reconstructed clean monoclinic HfO$_2$(001) after O → 2 F replacement at a density of 2.8 per nm², recoil ejection of HfF2 from the surface, outward-normal kick to the whole HfF$_2$ group incl. shared ligands, 4 Hf-O and 2 F-Hf bonds to the surface, Hf 1.21 Å below the highest atom, 1.06 nm² cell, 0 K by DFT (r2SCAN) => mean length of its Hf-O bonds to the surface before the kick 2.11 Å, mean length of its F-Hf bonds to the surface before the kick 2.14 Å, mean Hf–F bond distance within the group prior to the kick 2.08 Å, sum of Bader charges over the group's atoms prior to recoil 1.17 e, atoms-in-molecules (AIM) charge on the kicked Hf before the impulse 2.64 e, mean partial charge from Bader analysis on the hafnium attached to it before momentum transfer 2.67 e